DFT results

Formula	Symmetry	Case	Functional	Remark	Result	observed
gamma-CaSO4	P6_222, hexagonal	-	r2SCAN meta-GGA	-	net spin moment 0.0 μB per atom	-
RuGe2(20-1) surface	C2/m, monoclinic	-	r2SCAN meta-GGA	-	WF 4.9 eV	-
BeTe	F-43m	(110) surface	r2SCAN meta-GGA	-	IP 5.5 eV	-
Ca4Se3Cl2	C2/m	-	r2SCAN+rVV10	-	volume 28 Å³/atom	-
Si2Te	Cmcm, orthorhombic	-	r2SCAN+rVV10	-	net spin moment 0.0 μB per atom	-
nickeline (NiAs)	P6_3/mmc, hexagonal	(10-12) facet, spin polarization neglected	r2SCAN+rVV10	-	surface energy per unit area 1.2 J/m^2	-
chalcopyrite ZnSiAs2	I-42d, tetragonal	-	r2SCAN meta-GGA	-	net spin moment 0.0 μB per atom	-
LaCo2H6	Cmmm, orthorhombic	-	r2SCAN meta-GGA	-	net spin moment 0.0 μB per atom	-
Sr2Zn3As2O2	I4/mmm, tetragonal	-	HSE06 hybrid DFT	-	computed direct gap E_g^dir 1.55 eV	-
BaCaP4O12	P21/c	-	HSE06 hybrid DFT	-	computed direct gap E_g^dir 7.71 eV	-
TlMnF4	C2/c, monoclinic	-	r2SCAN+U	the magnetic order is undecided	maximum local moment m_max 3.29 μ_B; saturation magnetization 0.51 T; energy of the lowest non-ferromagnetic order relative to the ferromagnetic state 0.0 meV per magnetic atom	TlMnF4 (phase not stated): ordered moment = 3.13 μB (for Mn, 1.34 K, neutron powder diffraction)
rock salt PbPo	-	-	r2SCAN+rVV10	-	bulk modulus 42 GPa	-
Ca2LaO2(AsO4)	Cmc2_1, orthorhombic	spin polarization neglected	r2SCAN meta-GGA	-	rigidity modulus 39.4 GPa; modulus of elasticity in tension 102 GPa	-
TcNi	I41/amd	(112) surface, no spin	r2SCAN meta-GGA	-	surface energy per unit area 2.5 J/m^2	-
Ni2B	I4/mcm, tetragonal	-	r2SCAN meta-GGA	-	net spin moment 0.0 μB per atom	-
RbK2Au3Sb2(0001) surface	R-3m, rhombohedral	-	r2SCAN+rVV10	may be polar	surface energy per unit area 0.5 J/m^2	-
TbRh2Ge2	I4/mmm	(105) surface	r2SCAN meta-GGA	-	WF 4.0 eV	-
Ag3MoSe4	P-43m	double counting: fixed, kelvin: 600	PBEsol+DMFT at 600 K with a fixed double counting	-	magnetic-ion share of the DMFT DOS at the gap edge where that share is smaller (0 if gapless or if a wide band sets the gap) 0.00 %	-
alpha-NbO2	-	-	r2SCAN meta-GGA	-	bulk modulus 237 GPa	bulk modulus = 235 GPa
half-Heusler ScPdBi	-	-	r2SCAN meta-GGA	-	heat of formation -0.9 eV/atom	-
La2CuFeO6	R-3, rhombohedral	-	r2SCAN meta-GGA	-	volume 12 Å³/atom	-
ZrTaP	Pnma	(112) surface	r2SCAN+rVV10	-	WF 3.9 eV	-
pyrophanite (MnTiO3)	R-3	-	r2SCAN+U	-	crystal density 4.59 g/cm^3; energy relative to the most stable decomposition products -32 meV/atom	density = 4.5 g/cm³ (ilmenite)
KNa2FeO3	Pnma, orthorhombic	-	r2SCAN meta-GGA	-	net spin moment 0.0 μB per atom	-